Computed values

tetragonal MnNaF₄ (I4̄2m) was studied in r2SCAN+U+rVV10, where its magnetic moment per atom equals 0.0 μB/atom. Within DFT (r2SCAN), BaGa2GeTe6 (P1) is found to have a magnetic moment per atom of 0.0 μB/atom. Within r2SCAN+U, trigonal FeCsSiO₄ (P31c) is found to have a magnetic moment per atom of 0.0 μB/atom. Within r2SCAN+rVV10, rhombohedral Ni₃Hf₃Sb₄ (R3m) is found to have a magnetic moment per atom of 0.0 μB/atom. Ni3SnN (Pm-3m) was studied in r2SCAN+rVV10, where its magnetic moment per atom equals 0.0 μB/atom. Within r2SCAN+rVV10, tetragonal MnBaAsF (P4/nmm) is found to have a magnetic moment per atom of 0.0 μB/atom. Within DFT (r2SCAN), cubic MnCaH₃ (Pm3̄m) is found to have a magnetic moment per atom of 0.7 μB/atom. Dy3Ir3Sb2 (Cmcm) was studied in DFT (PBE) (remark: 4f moments left out), where its magnetic moment per atom equals 0.0 μB/atom. Ag3VO4 (R3c) was studied in DFT (r2SCAN), where its magnetic moment per atom equals 0.0 μB/atom. Within r2SCAN+U, cubic VAcO₃ (Pm3̄m) (remark: the magnetic order is undecided) is found to have a magnetic moment per atom of 0.0 μB/atom. trigonal LaCs₃F₆ (P3̄1c) was studied in DFT (r2SCAN), where its magnetic moment per atom equals 0.0 μB/atom. Within DFT (r2SCAN), orthorhombic PdNi₄LaAs₃ (Cmcm) is found to have a magnetic moment per atom of 0.0 μB/atom. Within DFT (r2SCAN), hexagonal Ni₂LaH₇ (P6/mmm) is found to have a magnetic moment per atom of 0.0 μB/atom. orthorhombic Mo₂O₅ (Cmmm) was studied in r2SCAN+U, where its magnetic moment per atom equals 0.3 μB/atom. Within DFT (r2SCAN), trigonal Os₂MgO₆ (P312) is found to have a magnetic moment per atom of 0.0 μB/atom. Within DFT (r2SCAN), tetragonal Sn₄Rh (I4₁/acd) is found to have a magnetic moment per atom of 0.0 μB/atom.